{"formula": "polar orthorhombic HfO₂ (space group 29) with cation-site Y at 18.8% and compensating O vacancies on 4.69% of the O sublattice", "case": "zero stress, one Hf₂₆Y₆O₆₁ special quasirandom structure (SQS)", "xc": "r2SCAN+rVV10", "remark": "the polar phase is strongly distorted", "effective coordination number of Y": 7.0, "mean bond length of Y [Å]": 2.299, "effective coordination number of Hf": 6.5, "mean bond length of Hf [Å]": 2.127, "effective coordination number of O": 3.4, "mean bond length of O [Å]": 2.149}
{"formula": "gas-phase reaction Ti(OMe)4(py) → Ti(OMe)4 + pyridine", "case": "py: pyridine", "xc": "PBE0-D3(BJ)", "remark": "not checked against measurements", "bond dissociation enthalpy at 298 K [kJ/mol]": 47.6, "reaction entropy at 298 K and 1 bar [J/(mol K)]": 177}
{"formula": "amorphous SiO2 with 4.1 OH per nm²", "case": "N atom (in C6H6N; bonded to H and C, and to Si of the surface) of the adsorbed product of the step OH* + aniline → NHPh* + H2O, coverage 0.69 per nm²", "xc": "r2SCAN ΔSCF on r2SCAN+rVV10 geometries", "remark": "not checked against measurements; one small patch, and a learned potential made the glass; the surface is metastable, as it has a lower form; the product may have lower forms", "core-level N 1s binding-energy shift (relative to N bonded to 2 H and C in gaseous aniline) [eV]": -0.69, "initial-state part of the N 1s shift (relative to N bonded to 2 H and C in gaseous aniline) [eV]": 0.44, "final-state (screening) part of the N 1s shift (relative to N bonded to 2 H and C in gaseous aniline) [eV]": -1.13}
{"formula": "pristine Mo(110)", "case": "reaction [C6H17N2Si]* + Mo(C6H6)2 → [C6H17N2Si]Mo(C6H6)* + C6H6 at a full inhibitor layer of bis(dimethylamino)dimethylsilane (bound by SiMe2(NMe2)2 → SiC6H17N2* + ½ H2; 2.0 per nm²), supercell area 1.54 nm², p_gas = 10 Pa", "xc": "transition-state theory on rev-vdW-DF2//r2SCAN+rVV10", "remark": "not checked against measurements; a spectator ligand has slipped on or left its metal; a structure isn't fully relaxed; from a constrained structure, not a true saddle; with estimated vibrations", "log10 of the net rate per site in s⁻¹, ignoring competing reactions (150 °C)": -24.4, "log10 of the net rate per site in s⁻¹, ignoring competing reactions (250 °C)": -19.2, "log10 of the net rate per site in s⁻¹, ignoring competing reactions (350 °C)": -15.9}
{"formula": "the reaction Ti(CH3)* → Ti(CH2)* + H* on Al-terminated Al3Ti(110)", "xc": "optB88-vdW//rev-vdW-DF2", "remark": "this method puts whole depositions too far uphill; the program warned about an electronic state", "reaction energy (each species adsorbed separately) [eV]": 0.16}
{"formula": "CO adsorbed on Si-terminated PtSi(011) (axes b < a < c)", "xc": "rev-vdW-DF2", "remark": "this method missed its lab check on binding energies", "harmonic free energy of adsorption at 10 Pa (200 °C) [eV]": 0.47, "harmonic free energy of adsorption at 10 Pa (300 °C) [eV]": 0.69, "harmonic free energy of adsorption at 10 Pa (400 °C) [eV]": 0.91}
{"formula": "GaMe3 adsorbed on amorphous Al2O3 with 7.2 OH per nm²", "case": "not dissociated, surface concentration 0.90E14 cm-2", "xc": "RPA@PBEsol//r2SCAN+rVV10", "remark": "not checked against measurements; one small patch, and a learned potential made the glass; the surface is metastable, as it has a lower form; a bond of the surface opens", "adsorption energy (negative if bound) [eV]": -1.10}
{"formula": "NH₂/NH-terminated amorphous Si₃N₄ (4.3 NH₂/nm², 4.3 NH/nm²)", "case": "reaction [C2H3O2]* + HfCp2Cl2 → Cl* + [C2H3O2]Hf(C5H5)2Cl (HfCp2Cl2 = dichlorobis(cyclopentadienyl)hafnium) at a full inhibitor layer of acetic acid (bound by AcOH + NH2* → C2H3O2* + NH3; 4.3 per nm²), supercell area 1.16 nm², p_gas = 10 Pa", "xc": "transition-state theory on rev-vdW-DF2//r2SCAN+rVV10", "remark": "not checked against measurements; from a constrained structure, not a true saddle; its edge-sharing tetrahedra may be unusually reactive; one patch of a glass that a learned potential made; the slab has a lower form; with estimated vibrations", "Arrhenius activation energy of the reaction from the adsorbed state (250 °C) [eV]": 2.40, "log10 of the rate constant of the reaction from the adsorbed state in s⁻¹ (250 °C)": -11.8, "log10 of the reaction probability per collision (250 °C)": -23.0}
{"formula": "rutile tin dioxide", "sg": "P4₂/mnm, tetragonal", "case": "Ga dopant on a Sn site, defects of charge -1 at 1×10²⁰ cm⁻³, no scattering by free electrons or holes, mean over crystal directions", "xc": "HSE06 (partly with r2SCAN force constants) + T-matrix and Boltzmann transport", "remark": "the same calculation in r2SCAN missed its lab check on dopants that give free carriers", "lattice thermal conductivity at 300 K (with only the defect's mass change) [W/(m K)]": 44.6}
{"formula": "amorphous phase of In-Ga-Zn-O with 2:1:2 cation stoichiometry", "case": "O atom (bonded to 1 In, 2 Ga and 1 Zn; 3.73 Å from the defect) at interstitial H (charge +1; as a hydroxyl; nearest metals Ga at 2.3 Å, Zn at 2.4 Å, Ga at 2.5 Å, Ga at 2.9 Å and In at 3.3 Å)", "xc": "DFT (r2SCAN)", "remark": "not checked against measurements; a learned potential made the glass; includes a lasting rearrangement of the glass; without the cell's charged background, about 0.2 eV higher per unit of positive charge; with the core hole its sign may differ", "initial-state O 1s binding-energy shift (relative to its element's mean in the defect-free film) [eV]": 0.84, "initial-state O 1s binding-energy shift (relative to the same atom without the defect) [eV]": -0.05}
{"formula": "bare C54-phase TiSi₂(001)", "case": "F atom (in F3S; bonded to S; F-S 1.73 Å) of reacted SF6 (split into F3S (on Si) and 3 × F (on Ti)), surface concentration Γ = 0.64 nm⁻²", "xc": "RPBE ΔSCF on r2SCAN+rVV10 geometries", "remark": "not checked against measurements; the thin slab distorts; the surface is metastable, as it has a lower form; other products may be lower; a charge-transfer final state, so the main line may lie higher", "core-level F 1s binding-energy shift (relative to F bonded to S in gaseous SF6, after adding the adsorbate-free surface's work function) [eV]": -7.34}
{"formula": "amorphous InGaZnO4", "case": "O atom (bonded to 1 In, 1 Ga and 2 Zn; 2.68 Å from the defect) at interstitial H (charge -1; as H on metal; nearest metals Ga at 1.7 Å, Zn at 1.7 Å, Zn at 2.8 Å, Ga at 3.1 Å and Zn at 3.2 Å)", "xc": "DFT (r2SCAN)", "remark": "such values missed their lab check; a learned potential made the glass; usually not the lowest form at this charge", "quadrupole coupling C_Q of ¹⁷O [MHz]": -1.91, "field-gradient asymmetry η": 0.58}
{"formula": "zinc-blende indium arsenide", "sg": "F4̄3m, cubic", "case": "Pd dopant on an In site", "xc": "r2SCAN+rVV10 with HSE06 band edges", "remark": "a lower state may be missing; this method missed its lab check", "only stable charge [e]": 0.00}
{"formula": "HF adsorbed on 4H-SiC(0001), with one OH on each top Si atom", "case": "coverage 1.02 per nm², intact", "xc": "RPBE-D3//r2SCAN+rVV10", "remark": "not checked against measurements; an idealized termination", "adsorption energy (negative if bound) [eV]": -0.36}
{"formula": "gas-phase dissociation InH(OtBu)⁺ → InH + OtBu⁺ (rearranged)", "xc": "ωB97M-V//ωB97X-D3(BJ)", "remark": "not checked against measurements", "dissociation energy at 0 K [eV]": 1.08}
{"formula": "one Ti atom on free-standing monolayer 1H-WS2 with O in place of one S of the upper face", "xc": "RPBE on r2SCAN+rVV10 geometries", "remark": "not checked against measurements; assumes that the spin changes freely", "barrier to pass through the sheet from where it lands (from above) [eV]": 3.55, "barrier to pass through the sheet from where it lands (from below) [eV]": 2.79}